First-principles data

Within r2SCAN+rVV10 with HSE06 band edges, the O self-interstitial in O1-NiO₂ (assuming phase equilibrium with the bulk decomposition products) (remark: further charges may be stable) is found to have a ΔHf (EF = E_VBM + Eg/2) of 1.64 eV.

Within r2SCAN+rVV10 with HSE06 band edges, Fe on Sn's site in SrSn3S4 [Pm] (site 1a at 0.21 0 0.51, in the growth that favours it most) is found to have a ΔHf (EF = E_VBM + Eg/2) of 0.98 eV.

Within r2SCAN with HSE06 band edges, H in an interstitial position in Cu₆SnWSe₈ [F4̄3m] (under the most favorable growth conditions for the defect) is found to have a ΔHf (EF = E_VBM + Eg/2) of 1.39 eV.

Within r2SCAN with HSE06 band edges, the O self-interstitial in orthorhombic BaSiO₃ (under the most favorable growth conditions for the defect) is found to have a ΔHf (EF = E_VBM + Eg/2) of 2.00 eV.

C on O's site in KBePO4 [Pna21] (site 4a at 0.01 0.59 0.01, in the growth that favours it most) was studied in r2SCAN with HSE06 band edges, where its ΔHf (EF = E_VBM + Eg/2) equals 4.22 eV.

The F self-interstitial in CaSn₂F₆ [P1̄] (under the most favorable growth conditions for the defect) was studied in r2SCAN+rVV10 with HSE06 band edges, where its ΔHf (EF = E_VBM + Eg/2) equals 0.78 eV.

Within r2SCAN with HSE06 band edges, a Mg-site vacancy in La₂MgNiO₆ [R3̄] (under the most favorable growth conditions for the defect) is found to have a ΔHf (EF = E_VBM + Eg/2) of 2.09 eV.

Within r2SCAN with HSE06 band edges, an As-site vacancy in LaYZn₂As₂O₂ [P4mm] (1a site at x = 0, y = 0, z = 0.46, growth conditions giving the lowest defect formation energy) is found to have a ΔHf (EF = E_VBM + Eg/2) of 1.34 eV.

Interstitial Cr in RbBiCr4O14 [P21/c] (in equilibrium with the phases into which the crystal would decompose) was studied in r2SCAN with HSE06 band edges (remark: further charges may be stable), where its ΔHf (EF = E_VBM + Eg/2) equals 2.67 eV.

Al replacing Mg in Cu₂MgO₄ [I4₁/a] (assuming phase equilibrium with the bulk decomposition products) was studied in r2SCAN with HSE06 band edges, where its ΔHf (EF = E_VBM + Eg/2) equals 0.85 eV.

Within r2SCAN with HSE06 band edges, a Ca-site vacancy in double perovskite Sr₂CaWO₆ [P2₁/c] (under the most favorable growth conditions for the defect) is found to have a ΔHf (EF = E_VBM + Eg/2) of 1.34 eV.

Within r2SCAN with HSE06 band edges, K on Ba's site in BaZrF6 [Cmme] (in the growth that favours it most) (remark: further charges may be stable) is found to have a ΔHf (EF = E_VBM + Eg/2) of -1.17 eV.

Within r2SCAN with HSE06 band edges, N replacing O in scheelite-type YVO₄ (under the most favorable growth conditions for the defect) (remark: further charges may be stable) is found to have a ΔHf (EF = E_VBM + Eg/2) of 2.82 eV.

La replacing Ca in titanite-type CaAlSiO₄F (under the most favorable growth conditions for the defect) was studied in r2SCAN with HSE06 band edges (remark: further charges may be stable), where its ΔHf (EF = E_VBM + Eg/2) equals -0.08 eV.

Within r2SCAN with HSE06 band edges, Zr replacing C in Si₂(CN₂)N₂ [Aea2] (assuming phase equilibrium with the bulk decomposition products) (remark: further charges may be stable) is found to have a ΔHf (EF = E_VBM + Eg/2) of 4.32 eV.

Within r2SCAN+rVV10 with HSE06 band edges, As replacing Sb in Ca₂AuSb [Fm3̄m] (under the most favorable growth conditions for the defect) is found to have a ΔHf (EF = E_VBM + Eg/2) of -0.01 eV.